Task: estimate the r2SCAN result for RbAg2BaTe4 [I4mm, tetragonal].
Answer: bulk modulus B 30 GPa

Task: estimate the r2SCAN result for Al3BO6 [P2_1, monoclinic].
Answer: bulk modulus B 228 GPa

Q: What does r²SCAN+rVV10 give for K2Tl8Se5 [C2, monoclinic]?
A: The bulk modulus B is 18 GPa.

Task: estimate the r2SCAN result for TiOsSi [Pnma, orthorhombic] (spin-unpolarized).
Answer: bulk modulus B 225 GPa